{"compound": "Au4Hf3Sn4", "space_group": "Cm", "method": "DFT (r2SCAN)", "ΔEf [eV per atom]": -0.41}